With r²SCAN, we obtain for Y$_{12}$Cu$_6$In in Im$\bar{3}$ a principal component of the electric field gradient at the yttrium site of -3.45 ×10²¹ V/m², a η of the EFG at Y of 0.38, a principal component of the electric field gradient at the copper site of 7.11 ×10²¹ V/m², a η of the EFG at Cu of 0.87, a magnitude of the Cu quadrupole coupling constant of 37.8 MHz and a highest-frequency Cu NQR line of 21.1 MHz.
With r²SCAN, we obtain for Ti$_3$Ga in I4/mmm an unscreened plasma frequency of 2.47 eV, a root-mean-square Fermi velocity of 2.33 ×10⁵ m/s, a ρ·λ of 21.9 ×10⁻¹⁶ Ω m², a min. plasma freq. of 1.70 eV, a largest intraband plasma frequency of 2.77 eV and a product of bulk resistivity and mean free path (ρ$_{0λ}$) along the optimal axis of 18.4 ×10⁻¹⁶ Ω m².
Calculations on RhZn$_2$Ga in P2$_1$/m with r²SCAN yield a single-crystal elastic constant C44 of 54.8 GPa, a single-crystal elastic constant C55 of 44.4 GPa, a single-crystal elastic constant C66 of 42.0 GPa, a single-crystal elastic constant C15 of 16.7 GPa, a single-crystal elastic constant C25 of -7.0 GPa and a single-crystal elastic constant C35 of -20.2 GPa.
Calculations on K$_3$Ba$_2$NpO$_6$ in C2/m with r²SCAN shifted to the HSE06 gap yield a direct absorption onset at α = 1 μm⁻¹ of 3.17 eV, a computed excess of the optical onset over the energy gap of 0.08 eV, a direct absorption onset at α = 10 μm⁻¹ of 5.43 eV, an α at 589 nm (direct transitions only) of 0.00 per μm and a theoretical maximum power conversion efficiency of a 0.5 μm thick solar cell from direct absorption of 1.7 %.
Calculations on Sc$_2$Si$_9$B$_{36}$C in Cm with r²SCAN yield a principal component of the electric field gradient at the scandium site of 1.50 ×10²¹ V/m², a η of the EFG at Sc of 0.03, a magnitude of the Sc quadrupole coupling constant of 7.96 MHz, a highest-frequency Sc NQR line of 1.70 MHz, a principal component of the electric field gradient at the carbon site of -0.87 ×10²¹ V/m² and a η of the EFG at C of 0.01.
With r²SCAN, we obtain for cubic InPt4Dy in F-43m a real part of the dielectric function at 633 nm of 8.1 and an optical dielectric constant (imaginary part, 633 nm) of 26.
With r²SCAN+U, we obtain for BaGd$_2$Mn$_2$O$_7$ in P4$_2$/mnm a DOS at E$_F$ of 0.089 per eV per atom.
With r²SCAN+rVV10, we obtain for stannite Cu2CdSiTe4 in I-42m an average Bader volume of Cu of 16.9 Å³, an average Bader volume of Cd of 23.8 Å³, an average Bader volume of Si of 17.3 Å³ and an average Bader volume of Te of 36.4 Å³.
With r²SCAN shifted to the HSE06 gap, we obtain for CsIF$_8$ in P4/nmm a refractive index perpendicular to the c axis at 589 nm of 1.54 and a refractive index n in the crystallographic c direction at λ = 589 nm of 1.50.
With r²SCAN, we obtain for LaYSc$_2$In$_4$ in R$\bar{3}$m a shortest Sc–In distance of 3.14 angstrom, a shortest Y–In distance of 3.15 angstrom and a shortest La–In distance of 3.24 angstrom.
With r²SCAN, we obtain for SrRhF$_6$ in Fm$\bar{3}$m a ΔH$_f$ of -2.7 eV per atom.
With r²SCAN with spin–orbit coupling, we obtain for HgCrIO$_6$ in P312 a MAE/V of 0.10 MJ/m³ and a magnetic anisotropy ΔE of 0.073 meV per magnetic atom.
Calculations on VAu$_7$ in Fm$\bar{3}$m with r²SCAN yield an ε″ (interband, 3 eV) of 7.2 and an ε″ (interband, 5 eV) of 5.7.
With r²SCAN, we obtain for Y$_2$Ir$_3$Si in R$\bar{3}$m a ΔH$_f$ of -1.0 eV per atom.
With r²SCAN, we obtain for IrPtB in P2$_1$/m a shortest Ir–B distance of 2.13 angstrom and a shortest Pt–B distance of 2.19 angstrom.
With r²SCAN, we obtain for NiIrCu$_2$ in C2/m a ΔH$_f$ of 0.1 eV per atom.
With r²SCAN, we obtain for CoPt6Ga in P4/mmm a Co 3d partial density of states at the Fermi level per eV per Co atom of 0.48, a Pt 5d partial density of states at the Fermi level per eV per Pt atom of 0.84, a Ga 4s partial density of states at the Fermi level per eV per Ga atom of 0.066 and a Ga 4p partial density of states at the Fermi level per eV per Ga atom of 0.10.
With r²SCAN, we obtain for HfTaCu in P4/nmm a real part of the dielectric function at 633 nm of 8.4 and an optical dielectric constant (imaginary part, 633 nm) of 21.
With r²SCAN shifted to the HSE06 gap, we obtain for Cu$_2$MgO$_4$ in Fd$\bar{3}$m an α at 589 nm (direct transitions only) of 0.00 per μm and a theoretical maximum power conversion efficiency of a 0.5 μm thick solar cell from direct absorption of 10.2 %.
With r²SCAN, we obtain for VFe$_2$Ni$_6$ in C2/m an average volume per atom of 11 Å^3/atom.
With r²SCAN, we obtain for Ag$_2$TiTe$_3$O$_{12}$ in C2/m a CBM effective mass of 0.50 m₀.
With r²SCAN, we obtain for RaCe2EuO6 in Pmc21 a shortest Ce–O distance of 2.22 angstrom, a shortest Eu–O distance of 2.45 angstrom and a shortest Ra–O distance of 2.66 angstrom.
Calculations on CsCoZrSe$_3$ in P2$_1$/m with r²SCAN+rVV10 yield an energy above the convex hull of 0.0 meV per atom, a cohesive energy of 4.59 eV per atom and a mass density of 5.30 g cm⁻³.
With r²SCAN+U, we obtain for CsCeIn2I6 in R3 a computed VBM–CBM gap of 1.5 eV.
Calculations on Er$_5$Tl$_3$ in I4/mcm with r²SCAN yield a reflectance trough wavelength of 460 nm and a minimum reflectance of the dip of 30 %.
Calculations on ScAu in Cmcm with r²SCAN yield a Sc 3d partial density of states at the Fermi level per eV per Sc atom of 1.09 and an Au 5d partial density of states at the Fermi level per eV per Au atom of 0.046.
With r²SCAN+U, we obtain for FeVO$_4$-I an electron effective mass m$_n$* (density of states) of 13 m₀, an effective density of states in the conduction band at 300 K of 1.2e+21 cm⁻³, a separation between the lowest conduction band and the next one of the same spin of 0.01 eV, a hole eff. mass of 17 m₀, a hole DOS mass m$_{dh}$ of 13 m₀ and a valence band effective density of states N$_v$ at 300 K of 1.2e+21 cm⁻³.
With r²SCAN, we obtain for La$_2$TiPd$_9$ in P4/mmm a L* (CIELAB colour) of 77, a colour parameter a* of 1, a yellowness (b*) of -2 and a C*$_{ab}$ of 2.
With r²SCAN+rVV10, we obtain for Ti3IrS8 in R-3m an unscreened plasma frequency of 2.50 eV, a root-mean-square Fermi velocity of 3.13 ×10⁵ m/s, a ρ·λ of 25.7 ×10⁻¹⁶ Ω m², a min. plasma freq. of 0.34 eV, a largest intraband plasma frequency of 3.06 eV and a product of bulk resistivity and mean free path (ρ$_{0λ}$) along the optimal axis of 17.3 ×10⁻¹⁶ Ω m².
With r²SCAN, we obtain for Ta3Ni4 in I4/mmm a shortest Ta–Ni distance of 2.57 angstrom.
With r²SCAN, we obtain for Ba5Eu8Zn4O21 in I4/m a Pugh ratio (K/G) of 2.27, a longitudinal wave velocity of 5.11 km s⁻¹, a sound velocity v$_T$ (shear mode) of 2.69 km s⁻¹, an average elastic wave velocity v$_m$ of 3.01 km s⁻¹, a Debye temperature (Θ$_D$) of 365 K and a minimum phonon thermal conductivity of 0.97 W/mK.
Calculations on NaBiMnCl6 in P-31c with r²SCAN+U+rVV10 yield an AFM ordering temperature (T$_N$) of 0.82 K, a molecular-field ordering temperature of 1.2 K, a paramagnetic Curie temperature θ$_p$ of -1.3 K, a bandwidth of spin-wave excitations of 0.13 meV, a largest spin-wave velocity of 0.12 km s⁻¹ and a velocity of the slowest spin waves of 0.05 km s⁻¹.